DFT results

| compound | method | remark | adsorption energy from the free atom (negative if bound) [eV] |
|---|---|---|---|
| a single Cu adatom on Cu(100) under 1.5% of biaxial compression | DFT (PBEsol) | the same calculation in r2SCAN+rVV10 missed its lab check on metal adatoms | -3.350 |